Simulation summary

compound; symmetry; system; functional; E_vac − EF [eV]
TaTe4; P4/mcc; (110) surface, 9.4 Å film; GGA-PBE; 4.06
Cu; -; (110) film, about 11 Å thick; PBE+D3(BJ); 4.37
Pt2Bi3Sb; R-3; (0001) surface, 7.9 Å film; r²SCAN; 4.16
rock-salt ScN(110) surface; Fm-3m; 15.8 Å thick film; GGA-PBEsol; 3.29